Calculated properties

O in fcc Rh at the Σ = 11 symmetric tilt boundary, GB plane (113), rotation axis [1-10], areal solute density 1/0.84 nm⁻² / r²SCAN (remark: not checked against measurements) / free-surface segregation energy from an interstitial site in bulk Rh (negative if bound) (solute at its most stable site on either fracture surface) -3.34 eV